[HSE06] monoclinic ZrO2 in P21/c, C on O's site next to Nb on Zr's site, charge -2, spin 1/2, on the O site with 4 Zr at a mean 2.21 Å, about C1 symmetry, nucleus: Zr with 6 O at 2.08 to 2.30 Å and 1 C at 2.15 Å, 3.3 Å from the atom with the most spin (remark: not checked against measurements; the sign means little, as η is near 1): e²qQ/h (⁹¹Zr) = -21.4 MHz, EFG asymmetry (Vxx − Vyy)/Vzz = 0.95